| crystal | symmetry | method | bulk modulus divided by modulus of rigidity | longitudinal wave velocity [km/s] | sound velocity v_T (shear mode) [km/s] | Debye velocity [km/s] | T_Debye [K] | κ_L,min [W m⁻¹ K⁻¹] |
|---|---|---|---|---|---|---|---|---|
| Ca2B6O11 | P21/c | r²SCAN | 1.55 | 7.98 | 4.70 | 5.21 | 727 | 2.1 |